At the r2SCAN+D4 level, SbICl2 in Pnma, orthorhombic shows a volume of 34 Å³ per atom.